Simulation summary

According to r2SCAN, a sulfur dopant on an oxygen site in LaNbOP [P4/nmm] (sublattice concentration 1/8) has a D(E) averaged from about 0.4 eV below to about 0.4 eV above E_F of 0.351 states/eV per atom.
According to HSE06, AuCsTe2Zn [Cmme] has a calculated maximum gap around the Fermi energy of 2.200 eV and a calculated energy separation between the highest filled and lowest empty states of 2.200 eV.